DFT results

| crystal | space group | theory | result |
|---|---|---|---|
| rhombohedral Y2SbS | R-3m, No. 166 | r2SCAN+rVV10 | electronic DOS at the Fermi energy 0.39 per eV per atom |
| tetragonal La4FeRu3As4O4 | P-42m, No. 111 | r²SCAN | unscreened plasma frequency 1.76 eV; vF,rms 3.67 ×10⁵ m/s; resistivity–mean free path product (ρλ) 59.1 ×10⁻¹⁶ Ω m²; lowest plasma frequency ωp 0.23 eV; largest intraband plasma frequency 2.15 eV; resistivity scaling figure of merit ρλ for the best axis 39.6 ×10⁻¹⁶ Ω m² |
| C15 PuAl2 | - | r²SCAN | reflectance at a wavelength of 450 nm 55 %; reflectance at a wavelength of 550 nm 53 %; reflectance at a wavelength of 633 nm 55 %; reflectance at a wavelength of 650 nm 56 % |
| monoclinic C10H22Cl2CuN2 | C2, No. 5 | r2SCAN+rVV10 | effective hole mass parallel to b 5.4 m₀ |
| KVTeO6 | P-31c | r²SCAN | ΔHf -1.81 eV atom⁻¹ |
| trigonal Am2CmN3 | P-3m1, No. 164 | r²SCAN | minimum Am–N interatomic distance 2.50 angstrom; Cm–N nearest-neighbor distance 2.51 angstrom |
| Y2Sc3 | I4/mmm | r²SCAN | ΔHf 0.08 eV atom⁻¹ |
| rhombohedral Na4TlCe3S8 | R-3m, No. 166 | r²SCAN | (ρλ)_max (worst transport axis) 495 ×10⁻¹⁶ Ω m²; transport spin polarization Pt -16 % |
| orthorhombic Sr2GaAsSe5 | Cmc21, No. 36 | r2SCAN+rVV10 | me* along a 0.17 m₀; effective electron mass in the c direction 1.2 m₀; electron effective mass along the b axis 2.2 m₀ |
| tetragonal Ti3MnRu4 | P4/mmm, No. 123 | r²SCAN | max. atomic-sphere spin moment ms 3.77 Bohr magnetons |
| monoclinic Ni3RhSi4 | Pm, No. 6 | r²SCAN | mean Bader atomic volume of nickel 12.1 Å^3; mean Bader atomic volume of rhodium 16.8 Å^3; mean Bader atomic volume of silicon 11.6 Å^3 |
| tetragonal Sc4HfRh5 | P4/mmm, No. 123 | r²SCAN | hyperbolic bandwidth 0.00 eV; interband ε2 averaged over 800–2500 nm 29 |
| Sr2CaAlO | P4/mmm | r2SCAN+rVV10 | volume 25.6 Å^3/atom |
| rhombohedral CrSiS3 | R-3, No. 148 | r2SCAN+rVV10 | electric field gradient Vzz at Cr -1.16 ×10²¹ V/m²; EFG asymmetry parameter η at the Cr site 0.00; Cr NQCC (absolute value) 4.20 MHz; frequency of the uppermost Cr NQR line 2.10 MHz; electric field gradient Vzz at Si -3.92 ×10²¹ V/m²; EFG asymmetry parameter η at the Si site 0.00 |
| K3AgNp2S6 | C2/m | r2SCAN+rVV10 | max. atomic-sphere spin moment ms 2.94 Bohr magnetons |
| cubic Y4Pd12Al | Im-3m, No. 229 | r²SCAN | CIELAB lightness L* 80; a* -2; colour coordinate b* 1; metric chroma C*ab 2 |
| trigonal TlCeMgCl6 | P-31c, No. 163 | HSE | calculated minimum direct band gap 4.84 eV |
| monoclinic RbPuBrCl3 | C2/m, No. 12 | r2SCAN+rVV10 | minimum Pu–Cl interatomic distance 2.68 angstrom; minimum Pu–Br interatomic distance 2.94 angstrom; minimum Rb–Cl interatomic distance 3.19 angstrom |
| cubic MgAl5S8 | F-43m, No. 216 | r²SCAN | electronic DOS at the Fermi energy 0.17 per eV per atom |
| hexagonal CrPd5 | P-62m, No. 189 | r²SCAN | mean Bader effective charge QB of Cr 1.03 e; mean Bader effective charge QB of Pd -0.21 e |
| orthorhombic FrCuS | Cmcm, No. 63 | r2SCAN+rVV10 | volume 34.0 Å^3/atom |
| monoclinic RbAmPS4 | P21/m, No. 11 | r2SCAN+rVV10 | absolute value of the spin moment μS at the Am site (SOC included) 6.29 Bohr magnetons; net spin magnetisation including spin-orbit coupling 6.86 μB per formula unit |
| NbWTe4 | Cm | r2SCAN+rVV10 | bulk elastic modulus 48 GPa |
| arsenolite (As4O6) | Fd-3m | r2SCAN+rVV10 | conduction-band effective mass 1.60 m₀ |